Computed values

(112̄0) Sn₂AsTe surface (R3̄m), slab thickness = 8.4 Å; WC; work function 4.67 eV
TaNb₃W₃Mo (R3m), point defect Nb(W)[0] (next to 1 Mo, 4 Nb, 3 Ta and 6 W), cell size N_atoms = 32; MS-B86bl; density of states within about 0.4 eV of the Fermi level 0.766 states/eV per atom